With r²SCAN, we obtain for Pd₂Ca₂Si in Immm a heat of formation of -0.79 eV/atom.

Calculations on Ag₃PS₄ in P4̄3m (+0.5% biaxial strain in the (111) plane) with PET-MAD-S 1.6 (machine-learned potential) (remark: without LO-TO splitting) yield a highest-frequency Γ mode without LO–TO splitting of 471 cm⁻¹.